Formula; Case; Functional; Remark; ¹⁷O quadrupole coupling constant (C_Q) [MHz]; EFG asymmetry parameter η
amorphous InGaZnO4; "O atom (bonded to 2 In and 2 Zn; 3.12 Å from the defect) at interstitial H (charge -1; as H on metal; nearest metals In at 1.8 Å, Zn at 2.0 Å, Ga at 2.9 Å, Ga at 3.0 Å and Ga at 3.2 Å)"; r2SCAN; "such values missed their lab check; a learned potential made the glass; usually not the lowest form at this charge; includes a lasting rearrangement of the glass"; 1.30; 0.38